Simulation summary

| Crystal | Space group | System | Functional | Remark | ω_max(Γ) [cm⁻¹] |
|---|---|---|---|---|---|
| monoclinic Al2In4AsPSb4 | C2 | at 3 GPa | SevenNet-l3i5 (machine-learned potential) | without LO-TO splitting | 378 |